A C atom (in C6H5CoO; bonded to H, 2 C and Co; one of 5 alike) of reacted CoCp(CO)2 (split into C6H5CoO (on Ru) and CO (on Ru)) on clean (0001) surface of ruthenium (0.99 nm⁻² coverage) was studied in r2SCAN on r2SCAN+rVV10 geometries (remark: other products may be lower), where its atoms-in-molecules (AIM) charge on C in the ground state equals -0.15 e, its final-state partial charge on C from Bader analysis, including the charge of the core hole equals -1.25 e, its gain in QTAIM electron population of the adsorbate due to the core hole (exaggerates the charge transfer) equals 0.78 and its difference between the highest and lowest initial-state C 1s shifts of like atoms equals 0.12 eV.

Within ωB97M-V//ωB97X-D3(BJ), the gas-phase dissociation Sn(O)Me → SnO + CH3 (remark: not checked against measurements) is found to have a dissociation energy at 0 K of 0.63 eV.

Within rev-vdW-DF2//r2SCAN+rVV10, the reaction O-H* + SiH2I2 → O-SiH2I* + HI on amorphous SiO$_{2}$ with 4.1 OH/nm² (surface cell area 1.45 nm²) (remark: not checked against measurements; one patch of a glass that a learned potential made; the slab has a lower form) is found to have an E(adsorbed products) − E(separated reactants) of -0.58 eV, a reaction energy from the separated reactants to the separated products of -0.37 eV and a reaction energy for desorption of the gaseous product of 0.21 eV.

Within LAK on r2SCAN geometries, an O atom (bonded to 2 In and 2 Zn; 2.95 Å from the defect) at interstitial H (charge -1; as H on metal; nearest metals In at 1.9 Å, In at 2.0 Å, In at 3.6 Å, In at 3.7 Å and In at 3.7 Å) in amorphous InGaZnO4 of low density (5.53 g/cm³) (remark: such values missed their lab check; a learned potential made the glass; usually not the lowest form at this charge) is found to have a ¹⁷O quadrupole coupling constant (C_Q) of 2.68 MHz.